GaN in the flat-layer P6_3/mmc-type hexagonal structure (planarity imposed), with Zn on 37.5% and W on 12.5% of cation sites, relaxed lattice parameters and positions (zero stress), one Ga<sub>24</sub>Zn<sub>18</sub>W<sub>6</sub>N<sub>48</sub> SQS, no configurational averaging
functional: r²SCAN
remark: not checked against measurements; an electronic state is unsure
lattice constant a: 3.353 Å
lattice constant c: 4.781 Å

hydroxylated (111)-oriented slab of bixbyite In<sub>2</sub>O<sub>3</sub> with 3.4 bridged OH groups per nm², surface In atom (bonded to 5 O, and to O of the adsorbate; 1.4 Å below the adsorbate-free surface's top heavy atom; one of 2 alike) beside the adsorbed product of the step OH* + MeOH → OMe* + H2O, adsorbate coverage of 0.56 per nm²
functional: r2SCAN ΔSCF on r2SCAN+rVV10 geometries
remark: its calibration, in a metal, may not carry over; the product may have lower forms
core-level In 3d5/2 binding energy (from the vacuum level of the adsorbate-free surface, calibrated to one measured line): 448.43 eV

clean (110)-oriented RuAl surface, surface Al atom (bonded to 6 Ru and 3 Al, and to C of the adsorbate; 0.1 Å below the adsorbate-free surface's top heavy atom) beside intact adsorbed phenol, adsorbate coverage of 1.00 per nm²
functional: r2SCAN on r2SCAN+rVV10 geometries
Bader charge of Al (ground state): 1.95 e
Bader charge of Al (with the core hole, counting its charge): 0.60 e

NH/TiN(111) (1 ML, bulk-continuation N sites), C atom (bonded to O and 2 C, and to Ti of the surface) of intact adsorbed hexafluoroacetylacetone (enol), adsorbate coverage of 1.08 per nm²
functional: r2SCAN+rVV10
remark: an idealized termination; a bond of the surface opens
bond length C-O: 1.39 Å
shortest bond length C-C: 1.45 Å
longest bond length C-C: 1.49 Å
bond length C-Ti (to the surface): 2.10 Å
height above the adsorbate-free surface's top heavy atom: 2.8 Å

a-InGaZnO<sub>4</sub> surface at a coverage of 6.9 OH/nm², band of the bend of OH bonded to Ga and In (the higher in wavenumber of 2 such; one mode per cell) at the reacting site after the step O-SiH3* + H2O → O-SiH2(OH)* + H2 (earlier: SiH3(NiPr2) binds at O-H and loses NiPr2 as HNiPr2), simulation cell of 1.2 nm²
functional: rev-vdW-DF2
remark: such values missed their lab check in r2SCAN+rVV10; one small patch, and a learned potential made the glass; the product may have lower forms
harmonic wavenumber: 1099 cm-1

hydroxylated α-Al<sub>2</sub>O<sub>3</sub>(1-102) (4.1 terminal OH/nm², 4.1 bridging OH/nm²), band of the rock of CH3 bonded to Si (mixed with the antisymmetric Si-C stretch of CH3 bonded to Si; the 3rd highest in wavenumber of 3 such; 2 modes per cell) at the reacting site after the step O-H* + SiMe3(NMe2) → O-SiMe3* + HNMe2, simulation cell of 1.2 nm²
functional: r2SCAN+rVV10
remark: such values missed their lab check in r2SCAN+rVV10; the product may have lower forms
harmonic wavenumber (intensity-weighted mean): 668 cm-1
harmonic wavenumber with D in place of H: 515 cm-1

aqueous oxidation of the Si-Si bond of SiH2(NH2)-SiH3 (a cluster model of silicon-rich nitride) by peracetic acid, 3 additional explicit water molecules, 1 M etchant, stepwise oxidation
functional: PBE0-D3(BJ)/SMD//B3LYP-D4
remark: this method missed its lab check
Gibbs energy of the intermediate relative to the separated reactants (adduct, 25 °C): -15.4 kJ/mol
Gibbs energy of the second transition state relative to the separated reactants (2 Si-O bonds form, Si-Si breaks and O-O breaks, 25 °C): 14.3 kJ/mol
Gibbs energy of the product complex relative to the separated reactants (25 °C): -528.6 kJ/mol

Ta–N bond cleavage in TaO(OH)<sub>2</sub>-NHTaO(OH)<sub>2</sub> (a cluster model of an oxidized tantalum nitride surface) by HF<sub>2</sub>⁻ in aqueous solution, 3 additional explicit water molecules, 1 M etchant, pathway in which the metal first binds the incoming group
functional: PBE0-D3(BJ)/SMD//B3LYP-D4
remark: this method missed its lab check; includes the metal's uptake of water; the metal may hold too few waters; forms with a further bridge, which can be much lower, were left out
Gibbs energy of the product complex relative to the separated reactants (25 °C): -205.9 kJ/mol

Si–H cleavage reaction of SiH(OH)<sub>2</sub>-H with HF<sub>2</sub>⁻ in water, associative pathway, 3 additional explicit waters, etchant concentration 1 mol/L
functional: r2SCAN-D4/SMD//B3LYP-D4
remark: this method missed its lab check; the change with temperature is unreliable
log10 of the Eyring rate per bond in s⁻¹ (80 °C, 1 mol/L of etchant): 5.9

Al<sub>3</sub>Nb (I4/mmm, no. 139), interstitial helium (He<sub>i</sub>) diffusion
functional: PBEsol on rescaled r2SCAN geometries
remark: not checked against measurements; one hop wasn't confirmed by a DFT saddle, so a barrier may be higher
migration barrier for diffusion in three dimensions (without zero-point energy): 1.20 eV
migration barrier for diffusion in three dimensions (with zero-point energy from r2SCAN): 1.19 eV

W (Im-3m, no. 229), silver atoms randomly occupying tungsten lattice sites, N<sub>defects</sub>/N<sub>sites</sub> = 6.0/100
functional: GGA-PBEsol
density: 19.1 g/cm³
volume change from the perfect crystal with as many sites (uncertain by 0.5 points or more): 0.3 %

amorphous InGaZnO_x (In/Ga/Zn molar ratio 1/2/1), O atom (bonded to 1 In, 1 Ga and 1 Zn; to 1 In and 2 Ga without the defect; 3.28 Å from the defect) at interstitial H (charge -1; as a hydroxyl; nearest metals Ga at 2.4 Å, Ga at 2.5 Å, In at 3.1 Å, Ga at 3.3 Å and Ga at 3.3 Å)
functional: r²SCAN
remark: not checked against measurements; a learned potential made the glass; metals trap two of the electrons, and in HSE06 such forms are almost never as stable as charge +1; includes a lasting rearrangement of the glass; without the cell's charged background, about 0.2 eV higher per unit of positive charge; with the core hole its sign may differ
initial-state O 1s binding-energy shift (relative to its element's mean in the defect-free film): -0.28 eV
initial-state O 1s binding-energy shift (relative to the same atom without the defect): -0.64 eV

SrTiO<sub>3</sub>-based perovskite alloy with 1 Ba on the Sr sublattice and 1 Hf on the Ti sublattice per 8 formula units, one quasi-random cell, stress-free, space group R3, pseudocubic axes a ≤ b ≤ c
functional: GGA-PBEsol
remark: not checked against measurements; omits the quantum motion that keeps real SrTiO3 non-polar; includes local shifts around the defects
mean polar displacement of Ti along a: 0.075 Å
mean polar displacement of Ti along b: 0.075 Å
mean polar displacement of Ti along c: 0.075 Å

Al-vacancy defect near the interface of pseudomorphically strained Al<sub>0.5</sub>Ga<sub>0.5</sub>N on GaN(0001), d = 6.0 Å into Al<sub>0.5</sub>Ga<sub>0.5</sub>N from interface 2, (000-1) N-face of GaN abutting Al<sub>0.5</sub>Ga<sub>0.5</sub>N, NN: 4 N
functional: HSE
remark: one site in one model; this method missed its lab check
transition level above valence band of Al0.5Ga0.5N (-1/-2): 2.10 eV
transition level below conduction band of Al0.5Ga0.5N (-1/-2): 2.05 eV
transition level above valence band of GaN (-2/-3): 1.90 eV
transition level below conduction band of GaN (-2/-3): 1.31 eV
transition level above valence band of Al0.5Ga0.5N (-2/-3): 2.37 eV
transition level below conduction band of Al0.5Ga0.5N (-2/-3): 1.78 eV

gas-phase ligand exchange TiCpCl3 + Al(CH3)3 → Ti(CH3)Cl3 + Al(CH3)2Cp
functional: transition-state theory with Eckart tunneling on ωB97M-V//ωB97X-D3(BJ)
remark: not checked against measurements; a lower saddle may exist
log10 of the reaction probability per collision (100 °C, high-pressure limit): -30.4
log10 of the reaction probability per collision (200 °C, high-pressure limit): -25.5
log10 of the reaction probability per collision (300 °C, high-pressure limit): -22.3
log10 of the reaction probability per collision (400 °C, high-pressure limit): -20.0

TeZn (F-43m, no. 216), substitutional Cl on the Te site at the Te-core 30° Shockley partial, 1/6⟨112⟩ Burgers vector, ⟨110⟩ line direction, (111) glide plane, lowest-energy core among those tried, defects 17.3 Å apart along the line
functional: r²SCAN
remark: this method missed its lab check in Si; includes the potential of a charged line, which depends on the cell
binding energy to the dislocation (positive if they attract, Fermi level 0.44 eV above the valence band): 1.32 eV
binding energy to the dislocation (positive if they attract, Fermi level 1.64 eV above the valence band): 0.92 eV

outward diffusion of O at the Si-terminated TaSi2(10-12) surface, the most weakly bound atom of an adsorbed layer of 4.9 O atoms/nm² (5 per cell), with the others left on the surface, from its most stable site 2.15 to 4.3 Å deep to that up to 2.15 Å deep
functional: rev-vdW-DF2
remark: not checked against measurements; not the effective barrier, as the route passes a lower minimum that would trap the atom
energy of the saddle point relative to the starting site (without zero-point energy): 0.28 eV

protonolysis reaction Rh(NH<sub>2</sub>)F<sub>5</sub>(g) + NH<sub>3</sub>(g) → Rh(NH<sub>2</sub>)<sub>2</sub>F<sub>4</sub>(g) + HF(g)
functional: ωB97X-D3(BJ)
remark: spin-contaminated
activation entropy at 298 K and 1 bar (from separated reactants, doublet path): -166.0 J/(mol K)
zero-point contribution to the activation enthalpy (from separated reactants, doublet path): 3.1 kJ/mol

γ-InSe:Br (R3m) with 3.12% of Se replaced by Br (5.3 × 10^20 cm^-3), bulk layered host, neutral dopant superlattice, site next to 3 In on the +z side of its layer, pristine r2SCAN+rVV10 lattice constants, dopant site symmetry 3m, without spin-orbit coupling
functional: LAK on r2SCAN+rVV10 geometries
remark: not checked against measurements; another form is close in energy, and other methods may prefer it
Fermi level above the conduction band edge (undoped host with as many electrons in rigid bands): 0.649 eV
density of states at the Fermi level (undoped host with as many electrons in rigid bands): 5.2e+21 per eV per cm³

bare Nb(110), ordered monolayer of the thiol C6H6S (R-SH → RS* + ½ H2, R = phenyl), 3.72 molecules per nm², 2 per cell
functional: optB88-vdW on rev-vdW-DF2 geometries
remark: not checked against measurements; noisy by about 0.05 eV
work function of the uncoated surface: 4.70 eV

a-Si<sub>3</sub>N<sub>4</sub> with NH<sub>2</sub> and NH surface densities of 4.3 and 4.3 nm⁻², band of the Si-N stretch of NH bonded to two Si (mixed with the Si-N stretch of NH2 bonded to Si; one mode per cell) at the reacting site before the step N-H* + Hf(NMe2)4 → N-Hf(NMe2)3* + HNMe2, simulation cell of 1.2 nm²
functional: GGA-PBEsol
remark: such values missed their lab check in r2SCAN+rVV10; one small patch, and a learned potential made the glass
harmonic wavenumber: 875 cm-1

the reaction H2O* → OH* + H* on Ru(0001) precovered with 3.1 Me-amd per nm², 1.59 nm² cell, Me-amd: N,N'-dimethylacetamidinate
functional: harmonic transition-state theory on optB88-vdW//rev-vdW-DF2
remark: the same calculation in rev-vdW-DF2 missed its lab check on clean surfaces' barriers
log10 of the forward rate constant in s⁻¹ (200 °C): 9.6
log10 of the forward rate constant in s⁻¹ (300 °C): 10.2
log10 of the forward rate constant in s⁻¹ (400 °C): 10.6
log10 of the backward rate constant in s⁻¹ (300 °C, per site at unit coverages): 5.4

non-crystalline In-Zn oxide of metal composition In:Zn = 1:5, O atom (bonded to 1 In and 3 Zn at 1.93 to 2.29 Å) (the lower in coupling of 2 such), quenched, defect-free, sample ID 3
functional: r2SCAN with semicore states
remark: such values missed their lab check; a learned potential made the glass; the sign means little, as η is near 1
quadrupole coupling C_Q of ¹⁷O: -2.25 MHz

hydroxylated monoclinic ZrO<sub>2</sub>(-111) surface (4.5 bridging OH/nm²), Zr atom (in C3H9NOZr; bonded to N and O, and to 3 O of the surface) of the adsorbed product of the step (O)2Zr(NEtMe)2* + H2O → (O)2Zr(NEtMe)(OH)* + HNEtMe (earlier: Zr(NEtMe)4 binds at O-H and loses NEtMe as HNEtMe, then the grafted group loses NEtMe as HNEtMe to another O-H), adsorbate coverage of 0.75 per nm²
functional: r2SCAN on r2SCAN+rVV10 geometries
remark: the product may have lower forms
Bader charge of Zr (ground state): 2.51 e
Bader charge of Zr (with the core hole, counting its charge): 2.51 e
adsorbate's gain of Bader electrons with the core hole (which overstates the charge transfer): 0.56

an extra Ir atom in amorphous La2Hf2O7, Fermi level at mid-gap
functional: PBEsol on r2SCAN geometries
remark: not checked against measurements; a learned potential made the glass
most stable charge state: 1 e

O vacancy near the amorphous La<sub>2</sub>O<sub>3</sub>/amorphous SiO<sub>2</sub> interface, 1.8 Å into the a-La<sub>2</sub>O<sub>3</sub> from interface 1
functional: r²SCAN
remark: one site in one model; shallow levels aren't counted; the defect moves or rebonds away from this site; a lower structure may be missing
stable charge with the Fermi level at the VBM of amorphous La2O3: 2 e
stable charge with the Fermi level at the CBM of amorphous La2O3: 0.00 e

O<sub>2</sub>Ti (P4<sub>2</sub>/mnm, no. 136), rutile-type, (010)[001] shear, all other stress components relaxed
functional: r²SCAN
remark: past the first instability in r2SCAN
true shear stress (at 3.5% shear strain): 4.47 GPa
true shear stress (at 7% shear strain): 8.82 GPa
true shear stress (at 10.5% shear strain): 13.0 GPa
true shear stress (at 14% shear strain): 16.9 GPa
true shear stress (at 17.5% shear strain): 20.5 GPa
true shear stress (at 21% shear strain): 23.6 GPa

elementary reaction SiH<sub>3</sub>Cl* → SiH<sub>2</sub>Cl* + H* on the Si-terminated (111) surface of C54-phase TiSi<sub>2</sub> at a preadsorbed I coverage of 5.9 nm⁻², A = 1.36 nm²
functional: harmonic transition-state theory on optB88-vdW//rev-vdW-DF2
remark: the same calculation in rev-vdW-DF2 missed its lab check on clean surfaces' barriers; the layer has a lower arrangement that the search missed; the saddle has no imaginary mode on a rigid slab; the surface itself rearranges; the layer rearranges into a higher form than its reference, and a lower one may exist
log10 of the forward rate constant in s⁻¹ (200 °C): 4.0
log10 of the forward rate constant in s⁻¹ (300 °C): 5.1
log10 of the forward rate constant in s⁻¹ (400 °C): 5.9

non-crystalline In-Ga oxide of metal composition In:Ga = 1:5, O atom (bonded to 3 In and 1 Ga; 3.07 Å from the defect) at interstitial H (charge -1; as H on metal; nearest metals Ga at 1.5 Å, Ga at 2.7 Å, Ga at 2.9 Å, In at 3.2 Å and Ga at 3.3 Å)
functional: HSE06 on r2SCAN geometries
remark: such values missed their lab check; a learned potential made the glass; usually not the lowest form at this charge; includes a lasting rearrangement of the glass; the sign means little, as η is near 1
quadrupole coupling C_Q of ¹⁷O: 1.54 MHz

monoclinic HfO<sub>2</sub>, Al<sub>Hf</sub>-S<sub>O</sub> complex, charge -1, on the O site with 4 Hf at 2.14 to 2.25 Å, atom: Al with 4 O at 1.80 to 1.99 Å and 1 S at 2.24 Å, part of the defect
functional: PBEsol ΔSCF on r2SCAN geometries
remark: such values missed their lab check, which had only other elements
core-level Al 2p binding-energy shift (relative to Al on Hf's site at charge -1): -0.70 eV

non-crystalline Ga-Zn oxide of metal composition Ga:Zn = 5:1, Zn atom (neighbours O at 2.02, 2.03, 2.04, 2.07 and 2.16 Å; nearest metal Ga at 2.92 Å), quenched, defect-free, sample ID 7
functional: r2SCAN ΔSCF
remark: not checked against measurements; a learned potential made the glass
core-level Zn 2p binding-energy shift (relative to its element's mean in the defect-free film): 0.00 eV

bare Al(111), reaction CCTBA → CO* + C11H10Co2O5* (dissociative adsorption), 1.10 nm² cell
functional: r2SCAN+rVV10
remark: not checked against measurements
reaction energy (from the separated reactants to the product): -0.26 eV
reaction energy (from the separated reactants to the product, at the best site found): -0.53 eV